{"compound": "Sr2La4As3O2", "space_group": "I4/mmm", "method": "r2SCAN+rVV10", "imaginary dielectric function ε2 (interband only) at 0.5 eV": 16, "imaginary dielectric function ε2 (interband only) at 0.75 eV": 13, "imaginary dielectric function ε2 (interband only) at 1 eV": 11, "imaginary dielectric function ε2 (interband only) at 1.25 eV": 5.8, "imaginary dielectric function ε2 (interband only) at 1.5 eV": 5.3, "imaginary dielectric function ε2 (interband only) at 2 eV": 4.7}